Q: What does r2SCAN give for the (0 1 0) surface of strontium bismuth tantalate (Aea2) (terminated by half a plane of O over Bi, from the bulk band edges)?
A: The E_vac − E_CBM is 3.27 eV.
In the lab, SrBi2Ta2O9 (Cmc21) shows an electron affinity of 3.4 eV (film, XPS).

Task: estimate the HSE06 result for the (100) surface of Bi2CuO4 (I4cm) (ending in half a plane of Cu over O, from the bulk band edges).
Answer: E_vac − E_CBM 2.77 eV

Q: What does r²SCAN+U+rVV10 give for the (010) surface of KMo2O2Cl7 (C2/c) (ending in KCl3 over 2 Cl and O2Cl2, from the bulk band edges)?
A: The E_vac − E_CBM is 4.45 eV.

Task: estimate the HSE06 result for the (10-10) surface of w-boron nitride (terminated by BN over BN, from the bulk band edges).
Answer: E_vac − E_CBM 0.59 eV
Experimentally, BN (cubic, F-43m) has an electron affinity of -0.3 eV.

Task: estimate the HSE06 result for the (1 1 0) surface of spinel manganese ferrite (Fd-3m) (terminated by half a plane of Fe over O, from the bulk band edges).
Answer: E_vac − E_CBM 4.42 eV

Task: estimate the HSE06 result for the (0 0 1) surface of titanyl sulfate (Pnma) (terminated by O over Ti, from the bulk band edges).
Answer: E_vac − E_CBM 4.05 eV

Q: What does r2SCAN give for the (1 0 0) surface of Dy1 Pt1 Sb1 (F-43m) (terminated by DySb over Pt, from the bulk band edges) (remark: 4f levels left out)?
A: The E_vac − E_CBM is 3.04 eV.

Task: estimate the HSE06 result for the (0 1 0) surface of O9 Pb3 Ti2 Zr1 (Pmm2) (terminated by half a plane of PbO over TiO₂, PbO and ZrO₂, from the bulk band edges).
Answer: E_vac − E_CBM 2.30 eV

Q: What does r²SCAN+rVV10 give for the (001) surface of anorpiment (As2S3) (P-1) (ending in S over As, S, As, S and S, from the bulk band edges)?
A: The E_vac − E_CBM is 3.69 eV.

Task: estimate the HSE06 result for the (100) surface of cubic antiperovskite Ca3GeO (Pm-3m) (ending in half a plane of Ca2O over CaGe, from the bulk band edges) (remark: The ionisation energy lies outside the usual range, so it may be wrong).
Answer: E_vac − E_CBM 1.05 eV

Task: estimate the HSE06 result for the (10-10) surface of HgCdTe2 (P3m1) (ending in CdTe over HgTe, from the bulk band edges).
Answer: E_vac − E_CBM 4.79 eV

Task: estimate the r²SCAN+rVV10 result for the (110) surface of ZnSnSb2 (I-42d) (ending in Sb over ZnSn, from the bulk band edges).
Answer: E_vac − E_CBM 4.40 eV

Q: What does r2SCAN give for the (1 1 -1) surface of Ba1 F6 Ge2 (C2/c) (terminated by F over F (out of GeF), Ge (out of GeF) and F, from the bulk band edges)?
A: The E_vac − E_CBM is 1.79 eV.

Q: What does HSE06 give for the (11-1) surface of Be2Ge2As3P (C2) (ending in BeAs over GeAs, from the bulk band edges)?
A: The E_vac − E_CBM is 4.05 eV.

Task: estimate the HSE06 result for the (100) surface of Ca4As2S (I-42d) (ending in half a plane of Ca over 2 S, from the bulk band edges).
Answer: E_vac − E_CBM 1.32 eV

Q: What does r2SCAN give for the (1 0 1) surface of La5 Li5 N12 Si4 (P-4b2) (terminated by Li over La, N, LiSi (out of LiLaSiN₂) and N, from the bulk band edges)?
A: The E_vac − E_CBM is 0.85 eV.